First-principles data

rMS-RPBEl run on Pt3Pd (I4/mmm), (001) plane strained biaxially by +3% finished: V/N = 15.1 Å3/atom
HSE run on MgZnSn2As4 (I-4) finished: V/N = 26.6 Å3/atom
r²SCAN run on V10InGa (C2/m), (100) plane strained biaxially by -1% finished: V/N = 13.8 Å3/atom
SevenNet-l3i5+D3(BJ) (machine-learned potential) run on In3Al2As5 (R3m), at 3 GPa finished: V/N = 25.1 Å3/atom